When In2CO (P4/mmm) (-2% biaxial strain in the (001) plane) is calculated with GGA-PBE, the mean magnitude of the group velocity on the Fermi surface is 8.371 10⁵ m/s, the energy relative to the unstrained structure is 8.606 meV atom⁻¹ and the mean in-plane normal stress in the tension-positive convention is -5.114 GPa.
When the indium scandium aluminum nitride InScAl2N4 (P3m1, trigonal) (keeping the InGaAl2N4 lattice) is calculated with r²SCAN, the hole eff. mass (directional harmonic avg.) is 0.788 m_e.
We ran GGA-PBEsol on the Ag-Cu-Sn compound Ag2CuSn (Pmm2, orthorhombic) ((001) plane strained biaxially by +0.8%) and found that its DOS within ~0.2 eV of EF is 0.263 states/eV per atom and its mean in-plane normal stress in the tension-positive convention is 0.904 GPa.
When In2GaP2As (Imm2, orthorhombic) ((001) plane strained biaxially by +1.5%) is calculated with GW (G0W0 from PBE), the calculated Eg is 0.7 eV.
When Cd2SeTe (R3m, rhombohedral) is calculated with RPBE, the volume per atom is 34 Å³/atom.
When the potassium iron manganese oxide K5Fe2MnO6 (I-42d, tetragonal) is calculated with PBE+U, the largest atomic spin magnetic moment is 4.310 Bohr magnetons.
When the scandium indium aluminum nitride ScInAlN3 (Imm2, orthorhombic) is calculated with r²SCAN (remark: doubtful: it includes the strain energy of another functional's geometry), the ΔEf is -1.1 eV/atom.
When Pb2GeSiO8 (P-4m2, tetragonal) is calculated with GGA-PBEsol (remark: doubtful), the hole eff. mass (directional harmonic avg.) is 7.321 m_e.